Calculations on CrCsF4 (space group C2/c) with r2SCAN+U+rVV10 yield a formation energy per atom of -3.08 eV per atom.
With r2SCAN+D4, we obtain for (C4H6O2)(Cl2) (space group P-1) a density ρ of 1.64 g/cm³.
Calculations on Li3Y2P3 (space group R-3m) with r2SCAN+rVV10 yield a magnetic moment per atom of 0.00 μ_B/atom.
With HSE, we obtain for Al4GaAs5 (space group P2_1) a theoretical band gap of 2.16 eV.
Calculations on CuLi3S4 (space group I-42m) with r2SCANh yield a V/N of 19.9 Å³/atom.
With r2SCAN+rVV10, we obtain for BiNaO2 (space group Fdd2) a density ρ of 7.31 g/cm³, an energy relative to competing phases of 37 meV/atom and a crystal binding energy relative to isolated atoms of 3.82 eV per atom.
Experimentally, ThSe (Fm-3m) has a band gap of 0 eV (a metal, no gap). With r²SCAN, we obtain for rocksalt ThSe a theoretical band gap of 0.00 eV.
Calculations on antifluorite ReK2Br6 (space group Fm-3m) (transition: Néel) with r2SCAN+rVV10 fit to orders, mean field yield a mean-field T_N from exchange constants fitted to magnetic orderings of 42 K.